Crystal & Space group & Method & Computed direct band gap [eV] & Computed band gap with SOC [eV] & Computed minimum vertical band gap in the presence of SOC [eV] \\
\hline
ThTe2I2 & C2/m, No. 12 & HSE06 & 1.49 & 1.32 & 1.35 \\